When an In atom (bonded to 5 O; 3.88 Å from the defect) at an O vacancy holding two H (charge +2; as one H on metal and a hydroxyl; the missing O was bonded to 1 In and 2 Ga; nearest metals Ga at 2.0 Å, Ga at 2.1 Å, In at 2.4 Å, In at 3.0 Å and Ga at 3.7 Å) in amorphous InGaO_x (In/Ga = 2/1) is calculated with r2SCAN meta-GGA (remark: such values missed their lab check, which had only other elements; a learned potential made the glass), the quadrupole coupling C_Q of ¹¹⁵In is 131 MHz and the field-gradient asymmetry η is 0.72. When an In atom (bonded to 5 O at 2.08 to 2.18 Å) in amorphous InZnO_x (In/Zn = 2/1) (defect-free, quenched sample 6) is calculated with LAK on r²SCAN geometries (remark: such values missed their lab check, which had only other elements; a learned potential made the glass), the quadrupole coupling C_Q of ¹¹⁵In is -135 MHz. We ran r2SCAN meta-GGA on an In atom (bonded to 5 O; to 6 O without the defect; 4.00 Å from the defect) at interstitial H (charge -1; as a hydroxyl; nearest metals Zn at 2.2 Å, In at 2.4 Å, In at 2.5 Å, In at 2.7 Å and In at 3.1 Å) in amorphous InZnO_x (In/Zn = 5/1) (remark: such values missed their lab check, which had only other elements; a learned potential made the glass; the structure isn't a minimum in HSE06; it may ionize in a larger cell; metals trap two of the electrons, and in HSE06 such forms are almost never as stable as charge +1; includes a lasting rearrangement of the glass) and found that its quadrupole coupling C_Q of ¹¹⁵In is 130 MHz and its field-gradient asymmetry η is 0.48.